r²SCAN+rVV10 run on Pm-3m FeCo(110) on Pnma SrSnO3(001) (remark: this method failed a lab check: work of separation) finished: work of interfacial separation = 2.32 J/m2
r²SCAN+rVV10 run on P63/mmc Nb2AlC(0001) on P63mc GaN(10-10) finished: minimum distance across the interface d_min = 2.09 Å, interfacial dipole energy = 0.416 eV